Calculated properties

Compound & Space group & System & Method & Result \\
\hline
orthorhombic Nd$_2$Zn$_2$Ga$_3$ & Cmcm, orthorhombic & spin-orbit: if heavy & r2SCAN & ω$_{log}$ (r2SCAN, with any SOC correction) 10.9 meV; London magnetic penetration depth of the defect-free crystal (r2SCAN plus any SOC correction) 56 nm; intrinsic coherence length ξ$_0$ (r²SCAN, SOC-corrected where applicable) 311 nm; r2SCAN pairing gap variation over the Fermi surface, with spin-orbit correction if any 29 %; product λ⟨ω²⟩ of EPC constant and mean square phonon frequency in r2SCAN, with any SOC correction 99 meV² \\
Ca3RhGa3 & Imm2 & spin-orbit: if heavy & r2SCAN & ω$_{log}$ (r2SCAN, with any SOC correction) 11.0 meV; London magnetic penetration depth of the defect-free crystal (r2SCAN plus any SOC correction) 64 nm; intrinsic coherence length ξ$_0$ (r²SCAN, SOC-corrected where applicable) 1040 nm; twice the first moment of the Eliashberg function α²F(ω) 87.9 meV² \\
monoclinic Sc$_3$AsS$_2$ & C2/m, monoclinic & spin-orbit: if heavy & r2SCAN & ω$_{log}$ (r2SCAN, with any SOC correction) 21.4 meV; London magnetic penetration depth of the defect-free crystal (r2SCAN plus any SOC correction) 47 nm; intrinsic coherence length ξ$_0$ (r²SCAN, SOC-corrected where applicable) 893 nm; product λ⟨ω²⟩ of EPC constant and mean square phonon frequency in r2SCAN, with any SOC correction 244 meV²; thermodynamic critical field μ₀H_c(T = 0 K) 6 mT \\
rhombohedral Sc$_8$N$_5$ & R$\bar{3}$m, rhombohedral & spin-orbit: if heavy & r2SCAN & ω$_{log}$ (r2SCAN, with any SOC correction) 37.0 meV; product λ⟨ω²⟩ of EPC constant and mean square phonon frequency in r2SCAN, with any SOC correction 485 meV² \\
monoclinic Ru$_2$GeP & P2$_1$/m, monoclinic & spin-orbit: if heavy & r2SCAN & ω$_{log}$ (r2SCAN, with any SOC correction) 21.6 meV; product λ⟨ω²⟩ of EPC constant and mean square phonon frequency in r2SCAN, with any SOC correction 174 meV² \\
Ti2N & P4/nmm & spin-orbit: if heavy & r2SCAN & ω$_{log}$ (r2SCAN, with any SOC correction) 33.3 meV; London magnetic penetration depth of the defect-free crystal (r2SCAN plus any SOC correction) 51 nm; intrinsic coherence length ξ$_0$ (r²SCAN, SOC-corrected where applicable) 1786 nm; r2SCAN pairing gap variation over the Fermi surface, with spin-orbit correction if any 361 %; product λ⟨ω²⟩ of EPC constant and mean square phonon frequency in r2SCAN, with any SOC correction 600 meV²; depairing critical current density in the clean limit 2.17 MA/cm² \\
orthorhombic LaMg$_4$Pd & Cmcm, orthorhombic & spin-orbit: if heavy & r2SCAN & ω$_{log}$ (r2SCAN, with any SOC correction) 10.3 meV; London magnetic penetration depth of the defect-free crystal (r2SCAN plus any SOC correction) 63 nm; intrinsic coherence length ξ$_0$ (r²SCAN, SOC-corrected where applicable) 563 nm; product λ⟨ω²⟩ of EPC constant and mean square phonon frequency in r2SCAN, with any SOC correction 105 meV² \\
ScZr2N3 & Immm & spin-orbit: if heavy & r2SCAN & ω$_{log}$ (r2SCAN, with any SOC correction) 36.9 meV; London magnetic penetration depth of the defect-free crystal (r2SCAN plus any SOC correction) 35 nm; intrinsic coherence length ξ$_0$ (r²SCAN, SOC-corrected where applicable) 241 nm; r2SCAN pairing gap variation over the Fermi surface, with spin-orbit correction if any 54 %; product λ⟨ω²⟩ of EPC constant and mean square phonon frequency in r2SCAN, with any SOC correction 1035 meV² \\
tetragonal ZrNbSi & I4/mmm, tetragonal & spin-orbit: if heavy & r2SCAN & ω$_{log}$ (r2SCAN, with any SOC correction) 21.4 meV; product λ⟨ω²⟩ of EPC constant and mean square phonon frequency in r2SCAN, with any SOC correction 221 meV² \\
rhombohedral Ti$_3$VC$_4$ & R$\bar{3}$m, rhombohedral & spin-orbit: if heavy & r2SCAN & ω$_{log}$ (r2SCAN, with any SOC correction) 37.1 meV; London magnetic penetration depth of the defect-free crystal (r2SCAN plus any SOC correction) 67 nm; intrinsic coherence length ξ$_0$ (r²SCAN, SOC-corrected where applicable) 159 nm; r2SCAN pairing gap variation over the Fermi surface, with spin-orbit correction if any 63 %; product λ⟨ω²⟩ of EPC constant and mean square phonon frequency in r2SCAN, with any SOC correction 1125 meV² \\
rock salt ScS & Fm$\bar{3}$m, cubic & spin-orbit: if heavy & r2SCAN & ω$_{log}$ (r2SCAN, with any SOC correction) 16.0 meV; London magnetic penetration depth of the defect-free crystal (r2SCAN plus any SOC correction) 40 nm; intrinsic coherence length ξ$_0$ (r²SCAN, SOC-corrected where applicable) 62 nm; r2SCAN pairing gap variation over the Fermi surface, with spin-orbit correction if any 54 %; product λ⟨ω²⟩ of EPC constant and mean square phonon frequency in r2SCAN, with any SOC correction 327 meV² \\
hexagonal LaNi$_2$Al$_3$ & P6/mmm, hexagonal & spin-orbit: if heavy & r2SCAN & ω$_{log}$ (r2SCAN, with any SOC correction) 15.0 meV; London magnetic penetration depth of the defect-free crystal (r2SCAN plus any SOC correction) 50 nm; intrinsic coherence length ξ$_0$ (r²SCAN, SOC-corrected where applicable) 225 nm; r2SCAN pairing gap variation over the Fermi surface, with spin-orbit correction if any 81 %; product λ⟨ω²⟩ of EPC constant and mean square phonon frequency in r2SCAN, with any SOC correction 204 meV²; thermodynamic critical field μ₀H_c(T = 0 K) 23 mT \\
rhombohedral Y$_2$Zr$_2$N$_3$ & R$\bar{3}$m, rhombohedral & spin-orbit: if heavy & r2SCAN & ω$_{log}$ (r2SCAN, with any SOC correction) 26.4 meV; London magnetic penetration depth of the defect-free crystal (r2SCAN plus any SOC correction) 65 nm; intrinsic coherence length ξ$_0$ (r²SCAN, SOC-corrected where applicable) 65 nm; r2SCAN pairing gap variation over the Fermi surface, with spin-orbit correction if any 41 %; product λ⟨ω²⟩ of EPC constant and mean square phonon frequency in r2SCAN, with any SOC correction 766 meV² \\
Sc3ZrN4 & Pm-3m & spin-orbit: if heavy & r2SCAN & ω$_{log}$ (r2SCAN, with any SOC correction) 46.7 meV; product λ⟨ω²⟩ of EPC constant and mean square phonon frequency in r2SCAN, with any SOC correction 764 meV² \\
LiSc3Ru2 & P-3m1 & spin-orbit: if heavy & r2SCAN & ω$_{log}$ (r2SCAN, with any SOC correction) 17.3 meV; product λ⟨ω²⟩ of EPC constant and mean square phonon frequency in r2SCAN, with any SOC correction 135 meV² \\
monoclinic Y$_4$ZrN$_5$ & C2/m, monoclinic & spin-orbit: if heavy & r2SCAN & ω$_{log}$ (r2SCAN, with any SOC correction) 38.1 meV; product λ⟨ω²⟩ of EPC constant and mean square phonon frequency in r2SCAN, with any SOC correction 599 meV² \\